{"compound": "orthorhombic Nb2Pd", "space_group": "Fmmm", "method": "rev-vdW-DF2", "average volume per atom [Å³ per atom]": 16.9}
{"compound": "GeAs2Te4", "space_group": "R-3m", "system": "+1% biaxial strain in the (0001) plane", "method": "r2SCAN+rVV10", "εzz (z normal to the (0001) plane) [%]": -1.141}
{"compound": "rhombohedral BGaN2", "space_group": "R3m", "method": "r2SCAN", "polycrystalline transverse sound velocity [km/s]": 4.824, "Debye temperature derived from elastic moduli [K]": 781.2}
{"compound": "monoclinic HfN4VZr2", "space_group": "C2", "system": "magnetic moments reversed on every other (110) plane", "method": "HSE06", "average volume per atom [Å³ per atom]": 11.3}
{"compound": "orthorhombic C2N2Te3", "space_group": "Pnma", "system": "pressure: 0.5 GPa", "method": "LDA", "computed bandgap energy [eV]": 1.21}
{"compound": "monoclinic CuLa4O7", "space_group": "C2/m", "system": "pressure: 10 GPa", "method": "PBEsol+DMFT", "computed bandgap energy [eV]": 0.00}
{"compound": "tetragonal CdO2Pb4S12Sr4Zn", "space_group": "P-4", "method": "r2SCAN", "average volume per atom [Å³ per atom]": 26.4}
{"compound": "Cr8Co", "space_group": "I4/mmm", "system": "-1.2% uniaxial strain along [100]", "method": "r2SCAN", "remark": "doubtful", "total energy per atom referenced to zero strain [meV/atom]": 1.732, "uniaxial stress (+ tensile, − compressive) [GPa]": -4.180}
{"compound": "tetragonal CuHf2IrTi2", "space_group": "P4/mmm", "method": "PBEsol", "average volume per atom [Å³ per atom]": 16.6}
{"compound": "tetragonal Al4Fe3Ru", "space_group": "P4/mmm", "method": "PBEsol+SOC", "net magnetic moment μ [μB per atom]": 0.29}
{"compound": "tetragonal Ni3Pt2", "space_group": "I4/mmm", "method": "PBEsol", "mean density of states in a window of roughly ±0.2 eV centred on EF [states/eV per atom]": 1.553, "spin polarisation in the vicinity of the Fermi level [%]": -57.16, "modulus of rigidity (Hill average) [GPa]": 104.3, "polycrystalline Young's modulus (Hill) [GPa]": 274.2, "elastic tensor component C11 [GPa]": 408.9, "elastic tensor component C12 [GPa]": 159.1}
{"compound": "tetragonal P2PbPd7", "space_group": "I4/mmm", "system": "+2.4% biaxial (001) strain at constant perpendicular cell length", "method": "r2SCAN", "avg. NN distance rNN [angstrom]": 2.541, "shortest Pb–X distance (X in the first shell) [angstrom]": 2.896, "longest Pb bond length in the first coordination shell [angstrom]": 2.994}
{"compound": "tetragonal Na3S4Ta", "space_group": "I-42m", "method": "SCAN0", "computed bandgap energy [eV]": 4.71}
{"compound": "tetragonal MgO3Ti", "space_group": "P4mm", "method": "WC", "remark": "doubtful", "hole effective mass (harmonic mean over directions) [m0]": 1.395}
{"compound": "monoclinic Au2Ba3P4", "space_group": "C2/m", "method": "PBEsol", "bulk modulus [GPa]": 67}
{"compound": "TiNbAs", "space_group": "P4/nmm", "method": "PET-OMat-S (machine-learned potential)", "wavenumber of the lowest-lying optical phonon at the Brillouin zone centre (negative if imaginary) [cm-1]": 77.23}
{"compound": "monoclinic NiSi2", "space_group": "C2/m", "method": "PBEsol", "enthalpy of formation [eV/atom]": -0.34, "observed": "NiSi2 (Fm-3m): formation enthalpy = -86.5 kJ/mol (298 K)"}
{"compound": "rhombohedral Cr2GeMnSe6", "space_group": "R3", "method": "r2SCAN", "mean density of states in a window of roughly ±0.2 eV centred on EF [states/eV per atom]": 0.388, "spin polarisation in the vicinity of the Fermi level [%]": 37.39, "highest spin moment of any atom [Bohr magnetons]": 4.015}
{"compound": "cubic CdIr7", "space_group": "Fm-3m", "system": "using the Ir7Ga cell parameters", "method": "SCAN", "remark": "doubtful", "mean density of states in a window of roughly ±0.2 eV centred on EF [states/eV per atom]": 0.732}
{"compound": "C4Cl3CoO4Pb", "space_group": "R3", "method": "rVV10", "elastic tensor component C33 [GPa]": 25.81, "elastic tensor component C44 [GPa]": 4.39, "Poisson's ratio (Hill)": 0.313}
{"compound": "CaCrF6", "space_group": "R-3", "method": "PBEsol", "mean density of states in a window of roughly ±0.2 eV centred on EF [states/eV per atom]": 0.945, "spin polarisation in the vicinity of the Fermi level [%]": 100, "highest spin moment of any atom [Bohr magnetons]": 1.892}
{"compound": "Mg3Cd2ZnO6", "space_group": "P3m1", "method": "PBEsol", "elastic tensor component C33 [GPa]": 173.1, "elastic tensor component C44 [GPa]": 24.08, "Poisson's ratio (Hill)": 0.383, "longitudinal sound speed in the polycrystalline material [km/s]": 5.664, "polycrystalline transverse sound velocity [km/s]": 2.471, "Debye temperature derived from elastic moduli [K]": 350.9}
{"compound": "Ru", "method": "MS2", "mean density of states in a window of roughly ±0.2 eV centred on EF [states/eV per atom]": 0.781, "structural energy difference ΔE relative to the fcc phase [meV/atom]": -113.1}
{"compound": "LaCsSe2", "space_group": "R-3m", "method": "AM05+U", "electron band mass [m0]": 0.56}
{"compound": "Mg2Ni2Si3", "space_group": "C2/m", "system": "at 8 GPa", "method": "r2SCAN", "unit-cell edge length a [angstrom]": 8.955, "b [angstrom]": 3.713, "c-axis length [angstrom]": 6.141, "volumetric mass density [g/cc]": 4.537, "avg. NN distance rNN [angstrom]": 2.337, "shortest Si–X distance (X in the first shell) [angstrom]": 2.264}
{"compound": "monoclinic CaCuO2", "space_group": "P21/m", "system": "pressure: 6 GPa", "method": "r2SCAN", "unit-cell edge length a [angstrom]": 3.391, "b [angstrom]": 4.356, "c-axis length [angstrom]": 6.609, "volumetric mass density [g/cc]": 4.832, "avg. NN distance rNN [angstrom]": 1.944, "shortest Cu–X distance (X in the first shell) [angstrom]": 1.845}
{"compound": "triclinic C7H6ClN3O4S2", "space_group": "P1", "system": "under biaxial strain of +1.5% in the (001) plane", "method": "DD-r2SCANH", "computed bandgap energy [eV]": 6.23}
{"compound": "tetragonal CrNi5", "space_group": "P4/mmm", "method": "MEAM (force field)", "remark": "without LO-TO splitting", "ω_max(Γ) [cm-1]": 309}
{"compound": "cubic AgF6TlV", "space_group": "F-43m", "method": "PET-OMat-S (machine-learned potential)", "wavenumber of the lowest-lying optical phonon at the Brillouin zone centre (negative if imaginary) [cm-1]": 30.33}
{"compound": "monoclinic CrIr6Ru2", "space_group": "C2/m", "method": "PBEsol", "mean density of states in a window of roughly ±0.2 eV centred on EF [states/eV per atom]": 0.897, "modulus of rigidity (Hill average) [GPa]": 199.1, "polycrystalline Young's modulus (Hill) [GPa]": 505.6, "Poisson's ratio (Hill)": 0.269, "longitudinal sound speed in the polycrystalline material [km/s]": 5.753, "polycrystalline transverse sound velocity [km/s]": 3.233}
{"compound": "Sn3PtS3Se5", "space_group": "P3m1", "method": "rev-vdW-DF2", "remark": "doubtful: the gap is so narrow that the bands may be crossed or inverted", "computed bandgap energy [eV]": 0.05}
{"compound": "In3GaSe3S", "space_group": "Cm", "system": "+2% biaxial strain in the (100) plane, other dimensions held", "method": "MACE-MPA-0+D3(BJ) (machine-learned potential)", "total energy per atom referenced to zero strain [meV/atom]": 6.784, "average in-plane stress (tensile positive) [GPa]": 1.833}